We ran hybrid DFT (HSE06) on a (10-11)-oriented surface of In6Cu7 (R-3m, no. 166) (8.9 Å thick film) and found that its density of states within about 0.2 eV of the Fermi energy is 0.243 states/eV per atom. When a (010)-oriented surface of Ga4PdPtSc2 (Amm2, no. 38) (8.4 Å thick film) is calculated with hybrid DFT (HSE06), the density of states within about 0.2 eV of the Fermi energy is 0.337 states/eV per atom. When a (100)-oriented surface of ScYMg (P4/nmm, no. 129) (6.7 Å thick film) is calculated with optB88-vdW, the density of states within about 0.2 eV of the Fermi energy is 1.605 states/eV per atom. We ran hybrid DFT (HSE06) on a (100)-oriented surface of Mo6WNb3 (P21/m, no. 11) (15.0 Å thick film) and found that its density of states within about 0.2 eV of the Fermi energy is 0.506 states/eV per atom. We ran vdW-DF-cx on a sheet of WReS4 (Pmmn) (2 layers) and found that its density of states within about 0.2 eV of the Fermi energy is 0.477 states/eV per atom. We ran DFT-LDA on a (101)-oriented surface of Ti5Se4 (I4/m, no. 87) (9.7 Å thick film) and found that its density of states within about 0.2 eV of the Fermi energy is 0.986 states/eV per atom. We ran LDA (VWN) on SnAg4Pd (C2/m, no. 12) and found that its density of states within about 0.2 eV of the Fermi energy is 0.322 states/eV per atom. We ran DFT (PBEsol) on a (100)-oriented surface of Os2GdSi2 (I4/mmm, no. 139) (6.2 Å thick film) and found that its density of states within about 0.2 eV of the Fermi energy is 0.866 states/eV per atom, its spin polarisation near the Fermi level is 0.33 % and its maximum spin magnetic moment on a single atom is 6.989 μ_B. When the (001) surface of WRu2 (I41/amd) (5.9 Å film) is calculated with MVS, the density of states within about 0.2 eV of the Fermi energy is 1.166 states/eV per atom. We ran DFT (PBEsol) on the (110) surface of HfTi2C2N (I4mm) (4.4 Å film) and found that its density of states within about 0.2 eV of the Fermi energy is 0.295 states/eV per atom. When AlB2-type uranium disilicide is calculated with DFT (r2SCAN), the density of states within about 0.2 eV of the Fermi energy is 1.282 states/eV per atom, the avg. Fermi velocity vF is 2.498 10⁵ m/s, the spin polarisation near the Fermi level is 45.55 % and the maximum spin magnetic moment on a single atom is 1.964 μ_B. When the (010) surface of Ni2CuAl4 (Amm2) (6.9 Å film) is calculated with r2SCAN+rVV10, the density of states within about 0.2 eV of the Fermi energy is 0.450 states/eV per atom. When MoW2Ge3Si3 (I4mm, no. 107) is calculated with hybrid DFT (HSE06), the density of states within about 0.2 eV of the Fermi energy is 0.062 states/eV per atom. We ran MS-PBEl on the (110) surface of RuIr (I41/amd) (9.4 Å film) and found that its density of states within about 0.2 eV of the Fermi energy is 1.261 states/eV per atom. We ran WC on BaNiGa2 (R-3m) and found that its density of states within about 0.2 eV of the Fermi energy is 0.741 states/eV per atom and its avg. Fermi velocity vF is 4.400 10⁵ m/s. When AlCu2Ta (P4/mmm, no. 123) is calculated with DFT (r2SCAN), the density of states within about 0.2 eV of the Fermi energy is 0.440 states/eV per atom and the avg. Fermi velocity vF is 6.486 10⁵ m/s. When ZnAuYLa (P4mm, no. 99) is calculated with vdW-DF-C09, the density of states within about 0.2 eV of the Fermi energy is 0.894 states/eV per atom and the avg. Fermi velocity vF is 3.014 10⁵ m/s. When a (101)-oriented surface of Ag2AuS2 (I4/mmm, no. 139) (7.2 Å thick film) is calculated with DFT (PBEsol), the density of states within about 0.2 eV of the Fermi energy is 0.517 states/eV per atom. When a (001) thin film of calcium iridate (film thickness ~10 Å) is calculated with hybrid DFT (HSE06), the density of states within about 0.2 eV of the Fermi energy is 0.350 states/eV per atom. When a (110)-oriented surface of CuPd4 (I4/mmm, no. 139) (5.8 Å thick film) is calculated with r2SCAN+D3(BJ) (remark: doubtful), the density of states within about 0.2 eV of the Fermi energy is 1.599 states/eV per atom. When a (0001) film of TiCo3 (about 8 Å thick, with Mn for the outermost Ti) is calculated with DFT (PBEsol), the density of states within about 0.2 eV of the Fermi energy is 1.268 states/eV per atom, the spin polarisation near the Fermi level is -13.42 % and the maximum spin magnetic moment on a single atom is 2.031 μ_B. We ran MS-PBEl on a (110) film of Pd2AuBi (about 9 Å thick, with Pt for the outermost Au) (remark: doubtful) and found that its density of states within about 0.2 eV of the Fermi energy is 0.469 states/eV per atom. When a (010) thin film of Y6C2NTe3 (thickness ≈ 11 Å, indexed as {11-20} in the underlying hexagonal cell) is calculated with DFT (PBEsol), the density of states within about 0.2 eV of the Fermi energy is 0.380 states/eV per atom. When the (100) surface of PdAu (Pmma) (9.3 Å film) is calculated with r2SCAN+SOC, the density of states within about 0.2 eV of the Fermi energy is 0.782 states/eV per atom.